gas-phase dissociative electron attachment e⁻ + CoCp(CO)(NCMe) → CoCp(CO)⁻ + MeCN, NCMe: acetonitrile by PBE0-D3(BJ)//ωB97X-D3(BJ) (remark: not checked against measurements; the double hybrid and the other functionals disagree; a ground state's spin is unsure) => thermochemical threshold energy at 0 K -0.37 eV